When tetragonal BaCu₂P₂ in I4/mmm (biaxial ε_∥ = +2.4%, (100) plane) is calculated with DFT (PBEsol), the volume is 19.3 Å³/atom.
When gamma-TiAl (uniaxial [001] strain of +1%) is calculated with DFT (LDA), the volume is 15.4 Å³/atom.